Calculated properties

With r²SCAN+rVV10, we obtain for monoclinic AsP$_3$ [#8] a mean on site force constant (As) of 174 N/m and a mean on site force constant (P) of 180 N/m.
With r²SCAN+rVV10, we obtain for tetragonal BaSrZrS$_4$ (barium strontium zirconium sulfide) [#107] (remark: has imaginary modes; without LO-TO splitting) a top optical phonon of 383 cm-1.
Calculations on orthorhombic Al$_5$Ge (aluminum germanide) [#65] with r2SCAN yield a superconducting temperature at other mu star (0.10) of 5.8 K and a superconducting temperature at other mu star (0.16) of 2.9 K.
With r2SCAN, we obtain for tetragonal YBiV$_2$O$_8$ (yttrium bismuth vanadium oxide) [#119] an electronic permittivity of 4.66, an ionic permittivity of 17.8, a refractive index of 2.16, a birefringence of 0.253, a reflectance below the gap of 0.134 and an electronic polarisability of 21.7 Å³ per formula unit.
With r2SCAN, we obtain for tetragonal CuO (copper oxide) [#87] (calculated at 300 K) a lattice thermal conductivity (a) of 18 W/(m K), a lattice thermal conductivity (b) of 18 W/(m K) and a lattice thermal conductivity (c) of 41 W/(m K). In the lab, CuO (C2/c) shows a thermal conductivity of 13.5 W/(m K) (298 K).
Calculations on electrons in Ca2Ga2Se2S3 [P-3m1] with r²SCAN+SOC yield a Seebeck coefficient at 600 K (doping 1e+18 per cm³) of -396 μV/K, a Seebeck coefficient at 600 K (doping 1e+19 per cm³) of -207 μV/K and a Seebeck coefficient at 600 K (doping 1e+20 per cm³) of -55 μV/K.
With HSE06+SOC, we obtain for valence-band holes in orthorhombic Ba$_2$HfO$_4$ (barium hafnium oxide) [#55] a highest power factor over relaxation time (300 K) of 19 ×10¹⁰ W/(m K² s), a highest power factor over relaxation time (600 K) of 28 ×10¹⁰ W/(m K² s) and a highest power factor over relaxation time (900 K) of 31 ×10¹⁰ W/(m K² s).
With HSE06+SOC, we obtain for tetragonal intermetallic Nb$_2$FePdSn$_2$ [#122] a undoped Seebeck coefficient with scattering by density of states (600 K) of -468 μV/K and a undoped Seebeck coefficient with scattering by density of states (900 K) of -315 μV/K.